DFT results

According to r²SCAN+D4, a phosphorus dopant on a sulfur site (P(S)) in tetragonal In2S2Se (space group I4_1md) (1/16 substitution) has a net magnetic moment of the simulation cell (spin only) of 1 μB and a largest single-site spin moment (m_max) of 0.452 μB.
At the MGGAC level, As substituting for Se (site 2 of 3) in La3AgSnSe7 (space group P63) (1 in 14) (remark: doubtful) shows a net magnetic moment of the simulation cell (spin only) of 0.326 μB and a largest single-site spin moment (m_max) of 0.118 μB.
According to r2SCAN meta-GGA, a neutral aluminum vacancy defect (Vac(Al)) (site 5 of 8) in monoclinic Al8PAs5Sb2 (space group Cm) (supercell of 32 atoms) (remark: doubtful) has a net magnetic moment of the simulation cell (spin only) of 0.439 μB and a largest single-site spin moment (m_max) of 0.063 μB.
According to r²SCAN+D3(BJ)-ATM, Ta substituting for Ge in rutile GeO2 (space group P42/mnm) (1 in 8) has a net magnetic moment of the simulation cell (spin only) of 0.969 μB.
At the r²SCAN+rVV10 level, a chromium dopant on a silver site (Cr(Ag)) in cubic AgBC4N4 (silver tetracyanoborate) (space group P-43m) (1/4 substitution) shows a net magnetic moment of the simulation cell (spin only) of 5 μB and a largest single-site spin moment (m_max) of 3.352 μB.
At the Hartree-Fock level, Y substituting for Nb in ferroelectric LiNbO3 (space group R3c) (1 in 8) shows a net magnetic moment of the simulation cell (spin only) of 2 μB and a largest single-site spin moment (m_max) of 0.878 μB.
At the r2SCAN meta-GGA level, a neutral phosphorus vacancy defect (Vac(P)) (next to 3 Al and 1 Ga) in trigonal GaAl2P3 (space group P3m1) (supercell of 24 atoms) (remark: doubtful: the moment doesn't fit the electron count, so bands are partly filled on this k-mesh) shows a net magnetic moment of the simulation cell (spin only) of 0.888 μB and a largest single-site spin moment (m_max) of 0.065 μB.
At the TASK level, a neutral Hf vacancy in HfSeH2 (space group R-3m) (32-atom cell) (remark: doubtful: the moment doesn't fit the electron count, so bands are partly filled on this k-mesh) shows a net magnetic moment of the simulation cell (spin only) of 0.872 μB and a largest single-site spin moment (m_max) of 0.425 μB.
According to GGA-PBEsol, an arsenic dopant on a sulfur site (As(S)) (next to 2 Hg and 2 Zn) in tetragonal Cd2Hg2ZnS5 (space group I-4m2) (doped with 20% arsenic) (remark: doubtful) has a net magnetic moment of the simulation cell (spin only) of 0.100 μB and a largest single-site spin moment (m_max) of 0.041 μB.
At the r2SCAN meta-GGA level, a neutral zinc vacancy defect (Vac(Zn)) in orthorhombic Ba2ZnS3 (space group Pnma) (supercell of 48 atoms) shows a net magnetic moment of the simulation cell (spin only) of 1.994 μB and a largest single-site spin moment (m_max) of 0.505 μB.
At the GGA-PBEsol level, a phosphorus dopant on a tellurium site (P(Te)) in tetragonal MnZn3Te4 (space group P-42m) (1/16 substitution) (remark: doubtful) shows a net magnetic moment of the simulation cell (spin only) of 0.335 μB and a largest single-site spin moment (m_max) of 4.135 μB.
At the rVV10 level, a lithium dopant on a hafnium site (Li(Hf)) in monoclinic HfS3 (hafnium trisulphide) (space group P2_1/m) (1/8 substitution) shows a net magnetic moment of the simulation cell (spin only) of 1.004 μB and a largest single-site spin moment (m_max) of 0.142 μB.